Computed values

At the r2SCAN meta-GGA level, Pd₄SnTe (Cmcm, no. 63) shows a CIE L* of 78, a redness (a*) of 4, a b* coordinate in CIELAB colour space of 5 and a chroma C* of 6. At the r2SCAN meta-GGA level, Sc₃Mg₂Pt₃ (P6₃/mcm, no. 193) shows a CIE L* of 78, a redness (a*) of 4, a b* coordinate in CIELAB colour space of 10 and a chroma C* of 11. At the r2SCAN+rVV10 level, Sn₃BiAs₄ (Cmmm, no. 65) shows a CIE L* of 91, a redness (a*) of 0.00, a b* coordinate in CIELAB colour space of -2 and a chroma C* of 2. At the r2SCAN meta-GGA level, BaMg₂PtZn (I4mm, no. 107) shows a CIE L* of 84, a redness (a*) of 0.00, a b* coordinate in CIELAB colour space of 9 and a chroma C* of 9.